First-principles data

Within harmonic transition-state theory on rev-vdW-DF2, the reaction Ru(Me-amd)2(CO)2* + O* → Ru(Me-amd)(CO)2* + CH3NC(CH3)(O)NCH3* on Ru(0001) (Me-amd: N,N'-dimethylacetamidinate) (remark: this method missed its lab check on barriers; only an estimate, as no saddle converged) is found to have a 200 °C forward rate constant per site at unit coverages, log10(k/s⁻¹) of 1.5, a 300 °C forward rate constant per site at unit coverages, log10(k/s⁻¹) of 3.6, a 400 °C forward rate constant per site at unit coverages, log10(k/s⁻¹) of 5.2 and a log10(k_rev/s⁻¹) at 300 °C, per site at unit coverages of 1.1.
the conversion of adsorbed Mo(CH2CHCH2) and adsorbed oxygen into adsorbed Mo(CH2CHCH) and adsorbed OH on Mo(110) was studied in harmonic transition-state theory on rev-vdW-DF2 (remark: this method missed its lab check on barriers), where its 200 °C forward rate constant per site at unit coverages, log10(k/s⁻¹) equals 0.8, its 300 °C forward rate constant per site at unit coverages, log10(k/s⁻¹) equals 2.9, its 400 °C forward rate constant per site at unit coverages, log10(k/s⁻¹) equals 4.4 and its log10(k_rev/s⁻¹) at 300 °C, per site at unit coverages equals 10.4.